Q: What does LDA on r2SCAN+rVV10 geometries give for an unsupported (001) nanosheet comprising 6 cationic layers of m-ZrO2 (P21/c) (27 Å² surface cell, 2 NH3 added to each of the top and bottom faces) (remark: not checked against measurements; sensitive to the arrangement of H)?
A: The absolute value of the vacuum-level discontinuity across the film is 0.00 eV.

Task: estimate the r2SCAN on r2SCAN+rVV10 geometries result for an unsupported (010) nanosheet comprising 6 cationic layers of m-HfO2 (P21/c) (26 Å² surface cell, 2 NH3 added to each of the top and bottom faces) (remark: not checked against measurements; sensitive to the arrangement of H).
Answer: absolute value of the vacuum-level discontinuity across the film 0.01 eV

Task: estimate the PBEsol on r2SCAN+rVV10 geometries result for an unsupported (111) nanosheet comprising 5 cationic layers of m-Hf0.5Zr0.5O2 (P21/c) (alternating Hf/Zr layers, coverage of 1 HF per 49 Å² surface cell on each side) (remark: not checked against measurements; sensitive to the arrangement of H).
Answer: absolute value of the vacuum-level discontinuity across the film 0.02 eV

Task: estimate the r2SCAN on r2SCAN+rVV10 geometries result for a free-standing (11-20) film of 6 cation layers cut from α (corundum, R-3c) Al2O3 (indexed on a 4.8 × 4.8 × 13.0 Å cell, with 2 × (O replaced by NH) on each face per 36 Å² cell) (remark: not checked against measurements; sensitive to the arrangement of H).
Answer: absolute value of the vacuum-level discontinuity across the film 0.00 eV

Task: estimate the r2SCAN on r2SCAN+rVV10 geometries result for a free-standing (100) film of 8 cation layers cut from anatase (I41/amd) TiO2 (2×1 cell, with 7 HF taken up on each face per 72 Å² cell) (remark: not checked against measurements; some molecules are loosely bound and turn easily; sensitive to the arrangement of H).
Answer: absolute value of the vacuum-level discontinuity across the film 0.00 eV